hexagonal hafnium manganese germanide (Hf2Mn3Ge) [No. 194] | r²SCAN | rigidity modulus: 92 GPa | tensile modulus: 210 GPa
cubic manganese indium oxide (Mn2In2O7) [No. 227] | HSE06 | theoretical minimum direct energy gap: 3.13 eV